Computed values

compound, system, method, remark, result
bare monoclinic WO3(001), "ordered monolayer of the phosphonic acid C12H11O3P (R-PO(OH)2 → RPO3H* + H*, R = biphenyl-4-yl, H* on a surface anion), 1.84 molecules per nm², 1 per cell", rev-vdW-DF2, "protons moved, so the layer isn't quite the equation's product", mean number of bonds to the surface 1 per molecule; bond length from the molecule's O to the surface's W 2.13 Å
bare monoclinic HfO2(-111), "ordered monolayer of the carboxylic acid C7H6O2 (R-COOH → RCOO* + H*, R = phenyl, H* on a surface anion), 2.29 molecules per nm², 1 per cell", rev-vdW-DF2, -, mean number of bonds to the surface 2 per molecule; mean bond length from the molecule's O to the surface's Hf 2.20 Å